{"compound": "GaIn2Sc3N6", "space_group": "No. 146", "method": "GGA-PBE", "remark": "doubtful", "hole effective mass (harmonic mean over directions) [m_e]": 0.545}
{"compound": "FeLaBi2O6", "space_group": "No. 146", "method": "r²SCAN", "remark": "doubtful", "hole effective mass (harmonic mean over directions) [m_e]": 1.801}